DFT results

[r²SCAN] intermetallic BaNi₂In₂ (space group P4/nmm, no. 129): barium 5p occupation number per atom = 5.9, DOS-weighted average of E − E_F over occupied Ba 5p states = -13.34 eV, nickel 3d occupation number per atom = 9.0, DOS-weighted average of E − E_F over occupied Ni 3d states = -1.34 eV, indium 5s occupation number per atom = 1.4, DOS-weighted average of E − E_F over occupied In 5s states = -5.52 eV
[r²SCAN] intermetallic La₂Pt₇Al₁₂ (space group P6̄, no. 174): lanthanum 5d occupation number per atom = 2.2, DOS-weighted average of E − E_F over occupied La 5d states = -2.81 eV, lanthanum 4f occupation number per atom = 0.2, DOS-weighted average of E − E_F over occupied La 4f states = -2.10 eV, platinum 5d occupation number per atom = 9.0, DOS-weighted average of E − E_F over occupied Pt 5d states = -4.30 eV
[r²SCAN] Ho₂Ni₃Si₅ (holmium nickel silicide) (space group Ibam, no. 72): holmium 5d occupation number per atom = 2.5, DOS-weighted average of E − E_F over occupied Ho 5d states = -3.42 eV, nickel 3d occupation number per atom = 8.9, DOS-weighted average of E − E_F over occupied Ni 3d states = -2.89 eV, silicon 3p occupation number per atom = 2.9, DOS-weighted average of E − E_F over occupied Si 3p states = -4.37 eV
[r²SCAN] intermetallic Ba₂SrCaAu (space group P4/mmm, no. 123): barium 5p occupation number per atom = 6.0, DOS-weighted average of E − E_F over occupied Ba 5p states = -14.61 eV, gold 5d occupation number per atom = 9.8, DOS-weighted average of E − E_F over occupied Au 5d states = -5.17 eV
[r2SCAN+rVV10] (C₄H₄N₂)(C₆H₂O₂F₄) (space group P1̄, no. 2): carbon 2p occupation number per atom = 2.3, DOS-weighted average of E − E_VBM over occupied C 2p states = -6.10 eV, hydrogen 1s occupation number per atom = 0.5, DOS-weighted average of E − E_VBM over occupied H 1s states = -7.05 eV, oxygen 2p occupation number per atom = 4.6, DOS-weighted average of E − E_VBM over occupied O 2p states = -5.15 eV
[r²SCAN] NiTeS₂ (space group R3̄m, no. 166): nickel 3d occupation number per atom = 8.5, DOS-weighted average of E − E_F over occupied Ni 3d states = -2.71 eV, tellurium 5s occupation number per atom = 2.0, DOS-weighted average of E − E_F over occupied Te 5s states = -11.21 eV, tellurium 5p occupation number per atom = 3.7, DOS-weighted average of E − E_F over occupied Te 5p states = -3.27 eV
[r²SCAN] Mg5In3 (space group Cmmm): indium 5s occupation number per atom = 1.6, DOS-weighted average of E − E_F over occupied In 5s states = -5.43 eV, indium 5p occupation number per atom = 3.1, DOS-weighted average of E − E_F over occupied In 5p states = -2.74 eV
[r²SCAN] Sc₂H (scandium hydride) (space group Pna2₁, no. 33): scandium 3d occupation number per atom = 1.9, DOS-weighted average of E − E_F over occupied Sc 3d states = -1.12 eV, hydrogen 1s occupation number per atom = 1.3, DOS-weighted average of E − E_F over occupied H 1s states = -6.06 eV
[r2SCAN+rVV10] Rb₃Ac₂BiSe₆ (rubidium actinium bismuth selenide) (space group C2/m, no. 12): actinium 5f occupation number per atom = 0.5, DOS-weighted average of E − E_VBM over occupied Ac 5f states = -2.07 eV, selenium 4p occupation number per atom = 4.8, DOS-weighted average of E − E_VBM over occupied Se 4p states = -0.95 eV
[r²SCAN] intermetallic BaCa₂Ga₂ (space group I4/mmm, no. 139): barium 5p occupation number per atom = 6.0, DOS-weighted average of E − E_F over occupied Ba 5p states = -14.13 eV, gallium 4s occupation number per atom = 1.5, DOS-weighted average of E − E_F over occupied Ga 4s states = -5.91 eV, gallium 4p occupation number per atom = 3.1, DOS-weighted average of E − E_F over occupied Ga 4p states = -1.27 eV
[r2SCAN+rVV10] Rb₂TlPaI₈ (rubidium thallium protactinium iodide) (space group P1̄, no. 2): protactinium 5f occupation number per atom = 1.7, DOS-weighted average of E − E_VBM over occupied Pa 5f states = -1.63 eV, iodine 5p occupation number per atom = 5.3, DOS-weighted average of E − E_VBM over occupied I 5p states = -1.73 eV
[r²SCAN] intermetallic Nb₈Ir (space group I4/mmm, no. 139): niobium 4d occupation number per atom = 4.2, DOS-weighted average of E − E_F over occupied Nb 4d states = -1.84 eV, iridium 5d occupation number per atom = 7.8, DOS-weighted average of E − E_F over occupied Ir 5d states = -3.51 eV